Compound	Space group	Theory	Shear modulus [GPa]	Young's modulus [GPa]
NiGeS	Pca21	r²SCAN+rVV10	88	216